Simulation summary

Calculations on a bismuth substitutional on tellurium in K2SnSeTe (#11) (x_Bi = 25%) with HSE06 hybrid DFT (remark: doubtful: a hybrid seldom loses a moment, so this one has probably kept a false state from its start) yield a calculated maximum gap around the Fermi energy of 0.891 eV, a calculated E_LUMO − E_HOMO of 0.000 eV, a net μ_spin per cell of 0.000 μB and a maximum spin magnetic moment on a single atom of 0.000 μB.

With HSE06 hybrid DFT, we obtain for Pb3SnTe4 (#166) a calculated maximum gap around the Fermi energy of 0.946 eV and a calculated E_LUMO − E_HOMO of 0.946 eV.